DFT results

Within WC, FeCoB [Ima2] (remark: doubtful: it includes the strain energy of another functional's geometry) is found to have a mixing energy relative to Fe$_{2}$B and Co$_{2}$B in the I4/mcm structure of -12.81 meV/atom.